Simulation summary

crystal; system; method; remark; result
isolated neutral Si–S atom pair; lowest electronic state found; scalar-relativistic r²SCAN; -; "highest occupied orbital energy (0.9 Å apart) -3.82 eV; highest occupied orbital energy (1 Å apart) -4.09 eV; highest occupied orbital energy (1.1 Å apart) -4.62 eV; highest occupied orbital energy (1.2 Å apart) -5.22 eV; highest occupied orbital energy (1.3 Å apart) -5.72 eV; highest occupied orbital energy (1.4 Å apart) -6.10 eV"
a-SiO2 (4.1 OH/nm²); "surface Si atom (bonded to 3 O, and to S of the adsorbate; 1.7 Å below the adsorbate-free surface's top heavy atom) beside the adsorbed product of the step OH* + EtSH → SEt* + H2O, coverage 0.69 per nm²"; PBEsol ΔSCF on r²SCAN+rVV10 geometries; "its lab check passed, but had no case like this; one small patch, and a learned potential made the glass; the surface is metastable, as it has a lower form; the product may have lower forms"; "core-level Si 2p3/2 binding energy (from the vacuum level of the adsorbate-free surface, calibrated to one measured line) 108.15 eV; core-level Si 2p3/2 binding-energy shift (relative to the substrate's own line) -0.44 eV"
[RuO2F2(OH)]− in water; trigonal bipyramidal, triplet; B3LYP-D4/C-PCM with no outer waters; -; "O-H bond length of the most positive H 0.977 Å; zero-point energy 61.3 kJ/mol; coordination number of Ru 5"
a-InGaZnO4 (low density, 5.53 g/cc); "Ga atom (bonded to 4 O; 3.50 Å from the defect) at interstitial H (charge -1; as a hydroxyl; nearest metals Zn at 2.3 Å, In at 2.5 Å, In at 2.6 Å, In at 3.0 Å and Ga at 3.5 Å)"; r2SCAN; "such values missed their lab check; a learned potential made the glass; metals trap two of the electrons, and in HSE06 such forms are almost never as stable as charge +1; includes a lasting rearrangement of the glass"; "quadrupole coupling C_Q of ⁷¹Ga -9.6 MHz; field-gradient asymmetry η 0.50"
Si(001)–SiO2 interface; "added N atom (bonded to 3 Si at 1.79 to 1.85 Å; 1.2 Å into the Si from the interface) at a Si dangling bond (backed by three Si, a model of the Pb1 centre) with N in place of the Si (charge 0; 1.2 Å into the Si from the interface) in a stack"; HSE06; one small model of the interface; intrinsic-atomic-orbital (IAO) charge of N (ground state) -1.02 e
the reaction CH3N(CH3)NH* → N(CH3)2* + NH* on N-terminated ε-TaN(10-11); -; RPBE//rev-vdW-DF2; not checked against measurements; reaction energy (each species adsorbed separately) -2.76 eV
hydroxylated monoclinic HfO2(-111), with 2.3 terminal OH and 2.3 bridging OH per nm²; "C atom (in C12H15HfO; bonded to 3 H and C; one of 2 alike) of the adsorbed product of the step O-Hf(MeCp)2(OMe)* + H2O → O-Hf(MeCp)2(OH)* + MeOH (earlier: Hf(MeCp)2Me(OMe) binds at O-H and loses Me as CH4), coverage 0.76 per nm²"; r²SCAN ΔSCF on r²SCAN+rVV10 geometries; "its lab check passed, but had no case like this; the product may have lower forms"; core-level C 1s binding energy (from the vacuum level of the adsorbate-free surface, calibrated to one measured line) 290.34 eV
amorphous In-Zn mixed oxide with a molar In-to-Zn ratio of 1:3; "O atom (neighbours Zn at 1.97 Å (which has 5 O), Zn at 2.00 Å (4 O), In at 2.13 Å (5 O), In at 2.16 Å (6 O); 2.56 Å from the defect) at interstitial H (charge -1; as H on metal; nearest metals In at 2.0 Å, In at 2.1 Å, Zn at 2.4 Å, Zn at 2.6 Å and Zn at 2.7 Å)"; r2SCAN; "such values missed their lab check; a learned potential made the glass; usually not the lowest form at this charge"; "quadrupole coupling C_Q of ¹⁷O -0.63 MHz; field-gradient asymmetry η 0.49"